With r2SCAN meta-GGA, we obtain for a 180° ferroelectric domain wall lying in the (10-10) plane of wurtzite AlN ((10-10) inversion domain boundary, IDB* structure, ε$_{xx}$ = ε$_{yy}$ = +3% with z ∥ c) (remark: not checked against measurements) a domain wall energy density of 210.9 mJ/m², an areal energy barrier for rigid domain-wall motion by one step of 389.6 mJ/m² and a polarisation difference between the two domains separated by the wall of 241.9 μC/cm².
Calculations on a 180° ferroelectric domain wall lying in the (11-20) plane of wurtzite SiC ({11-20} inversion domain boundary, biaxially strained by -2% in the plane normal to [0001]) with HSE06 on r2SCAN+rVV10 geometries (remark: not checked against measurements) yield a domain wall energy density of 612.1 mJ/m² and an areal energy barrier for rigid domain-wall motion by one step of 658.3 mJ/m².
Calculations on the 180° domain wall on (010) in polar orthorhombic (Pca21) Hf$_{0.5}$Zr$_{0.5}$O$_{2}$ (with the tetragonal pattern kept and the polar layers shifted by half a cell, cations ordered in planes that alternate along b) with r2SCAN meta-GGA (remark: not checked against measurements) yield a domain wall energy density of 320.3 mJ/m², an energy barrier for collective wall migration by one step (O remains in its cation tetrahedron) of 58.6 mJ/m² and a difference in polarization between the two sides of the wall, O staying in its cation tetrahedron of 104.1 μC/cm².
Calculations on the 180° domain wall on (11-20) in wurtzite ZnSe (the armchair inversion boundary, at -3% biaxial strain across the polar axis) with r2SCAN meta-GGA (remark: not checked against measurements) yield a domain wall energy density of 202.7 mJ/m², an areal energy barrier for rigid domain-wall motion by one step of 147.3 mJ/m² and a polarisation difference between the two domains separated by the wall of 124.2 μC/cm².
With DFT (PBEsol), we obtain for the 180° ferroelectric domain wall on (100) in tetragonal PbTiO$_{3}$ (held at its room-temperature lattice) (remark: not checked against measurements) a domain wall energy density of 173.1 mJ/m², an areal energy barrier for rigid domain-wall motion by one step of 94.4 mJ/m² and a polarisation difference between the two domains separated by the wall of 183.8 μC/cm².
With PBEsol on r2SCAN+rVV10 geometries, we obtain for the 180° ferroelectric domain wall on (100) in tetragonal Pb$_{0.500}$Sr$_{0.500}$TiO$_{3}$ (one random 180-site configuration) (remark: not checked against measurements) a domain wall energy density of 44 mJ/m².
With r2SCAN+rVV10, we obtain for the 180° domain wall on (010) in polar orthorhombic (Pca21) ZrO$_{2}$ (tetragonal-like pattern retained with a half-cell shift of the polar layers, biaxial strain of +2% normal to the polar axis) (remark: not checked against measurements) a domain wall energy density of 217.4 mJ/m², an energy barrier for collective wall migration by one step (O remains in its cation tetrahedron) of 39.2 mJ/m², an electric field at which the rigid-wall migration barrier vanishes at 0 K, with oxygen staying inside its cation tetrahedron of 2.1 MV/cm, a difference in polarization between the two sides of the wall, O staying in its cation tetrahedron of 91.0 μC/cm² and a normal expansion at the domain wall, δ$_{⊥}$ of 8 pm.
With r2SCAN meta-GGA, we obtain for the (10-10) 180° domain boundary of R3c LiNbO$_{3}$ (X-type domain wall, biaxial strain +1% (⊥ c)) (remark: not checked against measurements) a domain wall energy density of 193.3 mJ/m², an areal energy barrier for rigid domain-wall motion by one step of 19.8 mJ/m² and a polarisation difference between the two domains separated by the wall of 163.3 μC/cm².
Calculations on a 180° ferroelectric domain wall lying in the (11-20) plane of wurtzite Al$_{0.833}$Gd$_{0.167}$N (armchair domain wall, single random-alloy snapshot (240 sites)) with r2SCAN+rVV10 (remark: not checked against measurements) yield a domain wall energy density of 253 mJ/m².
With LDA on r2SCAN+rVV10 geometries, we obtain for the 180° domain wall on (10-10) in wurtzite AlP (the zigzag inversion boundary IDB*, at +3% biaxial strain across the polar axis) (remark: not checked against measurements) a domain wall energy density of 164.6 mJ/m² and an areal energy barrier for rigid domain-wall motion by one step of 358.4 mJ/m².
With r2SCAN+rVV10, we obtain for a 180° ferroelectric domain wall lying in the (21-30) plane of wurtzite Ga$_{0.935}$Sc$_{0.065}$N (IDB* inversion domain boundary, kinks every 2½ unit cells, wall step by motion of these kinks, one realization of random disorder on 216 sites) (remark: not checked against measurements) a domain wall energy density of 339 mJ/m².
With r2SCAN meta-GGA, we obtain for the 180° domain wall on (10-10) in wurtzite InN (the zigzag inversion boundary IDB*, at -4% biaxial strain across the polar axis) (remark: not checked against measurements; one structure has almost no gap) a domain wall energy density of 255.1 mJ/m² and an areal energy barrier for rigid domain-wall motion by one step of 564.5 mJ/m².
Calculations on the 180° domain wall on (100) in polar orthorhombic (Pca21) HfO$_{2}$ (with the tetragonal pattern reversed and the polar layers in register, strained across the polar axis by 0% along a and -1.5% along b) with LDA on r2SCAN+rVV10 geometries (remark: not checked against measurements) yield a domain wall energy density of 225.6 mJ/m² and a DW motion barrier, whole wall one step, O crossing the cation plane of 46.9 mJ/m².
With LDA on r2SCAN+rVV10 geometries, we obtain for the 180° domain wall on (010) in polar orthorhombic (Pca21) Hf0.750Zr0.250O2 (with the tetragonal pattern reversed and the polar layers in register, which is locally Pbca, one random arrangement of 168 sites) (remark: not checked against measurements) a domain wall energy density of -38 mJ/m² and a mean barrier for the wall to move one step, held flat (with oxygen crossing the cation plane) of 265 mJ/m².
Calculations on the 180° domain wall on (11-20) in wurtzite Al0.833Yb0.167N (the armchair inversion boundary, one random arrangement of 240 sites) with PBEsol on r2SCAN+rVV10 geometries (remark: not checked against measurements) yield a domain wall energy density of 250 mJ/m² and an average domain wall migration barrier per unit area for a one-step advance of a flat wall of 227 mJ/m².
With DFT (PBEsol), we obtain for a 180° ferroelectric domain wall lying in the (31-40) plane of wurtzite ZnS (kinked IDB*, kink spacing 3½ cells, migrating by kink motion) (remark: not checked against measurements) a domain wall energy density of 174.1 mJ/m², an areal energy barrier for rigid domain-wall motion by one step of 66.7 mJ/m² and a polarisation difference between the two domains separated by the wall of 129.0 μC/cm².